Calculated properties

YbNiAl2 (Cmcm) | r²SCAN | volume-specific absorption cross-section σ_abs/V of a small sphere in H₂O (400–700 nm): 17 μm²/μm³ | volume-specific absorption cross-section σ_abs/V of a small sphere in H₂O (700–1350 nm): 6.4 μm²/μm³